DFT results

SrBeSbH (space group No. 156), (11-20) surface, thickness t = 12.6 Å
functional: HSE06
γ_surf: 0.75 J/m2